rhombohedral Sn4AgPd2 (R-3m), point defect As_{Sn} (10-fold site), 1 in every 16 substituted by r²SCAN => electronic density of states near the Fermi level (within about 0.4 eV) 0.368 states/eV per atom
tetragonal Zn4Au3RhLa2 (P-4m2), neutral point defect Rh_{Au} (5-fold site), calculated in a cell of 30 atoms by HSE06 => electronic density of states near the Fermi level (within about 0.4 eV) 0.467 states/eV per atom
monoclinic Sb2AsTe2 (C2/m) by rev-vdW-DF2 => electronic density of states near the Fermi level (within about 0.4 eV) 0.297 states/eV per atom
Pt3Al (P4/mbm) by HISS => electronic density of states near the Fermi level (within about 0.4 eV) 0.380 states/eV per atom
monoclinic PtCoGe2 (P21/m), point defect Au_{Co}, 1 in every 8 substituted by r²SCAN+rVV10 => electronic density of states near the Fermi level (within about 0.4 eV) 0.294 states/eV per atom
TaNbC2 (P31m), neutral Nb-on-Ta antisite (3-fold site), 36-atom cell by HSE06 => electronic density of states near the Fermi level (within about 0.4 eV) 0.337 states/eV per atom
rhombohedral Pb2FeLiO6 (R3), neutral point defect V_{Li}, calculated in a cell of 40 atoms by r²SCAN => electronic density of states near the Fermi level (within about 0.4 eV) 0.213 states/eV per atom, spin polarization around the Fermi energy -58.25 %, M_tot per cell 5.847 μB, max. atomic spin moment m_s 1.569 μB
monoclinic Mn6N (C2/m), neutral point defect N_{i}, calculated in a cell of 28 atoms by HSE06 => electronic density of states near the Fermi level (within about 0.4 eV) 0.741 states/eV per atom
A15 W3Si, point defect Al_{Si}, 1 in every 8 substituted by HSE06 => electronic density of states near the Fermi level (within about 0.4 eV) 0.352 states/eV per atom
tetragonal SnY2CaN (P4/mmm), neutral point defect Sn_{i}, calculated in a cell of 30 atoms by PBEsol => electronic density of states near the Fermi level (within about 0.4 eV) 0.367 states/eV per atom
La2PdAgGe2 (P-6m2), neutral Pd vacancy, 24-atom cell by r²SCAN+SOC => electronic density of states near the Fermi level (within about 0.4 eV) 0.549 states/eV per atom
orthorhombic In5Ag3 (Pmm2), neutral point defect V_{In} (site 4 of 5), calculated in a cell of 32 atoms by BEEF-vdW => electronic density of states near the Fermi level (within about 0.4 eV) 0.383 states/eV per atom
rhombohedral Sc2SbS (R3m) by PBEsol => electronic density of states near the Fermi level (within about 0.4 eV) 0.672 states/eV per atom
tetragonal Al2InLa9 (P4/mmm) by r²SCAN => electronic density of states near the Fermi level (within about 0.4 eV) 1.158 states/eV per atom
orthorhombic Al3GaPd4La2 (C222), neutral point defect V_{Pd} (site 1 of 3), calculated in a cell of 30 atoms by r²SCAN+SOC => electronic density of states near the Fermi level (within about 0.4 eV) 0.567 states/eV per atom
trigonal Pd2MgCaSi2 (P-3m1), point defect Pt_{Pd}, 1 in every 18 substituted by r²SCAN => electronic density of states near the Fermi level (within about 0.4 eV) 0.382 states/eV per atom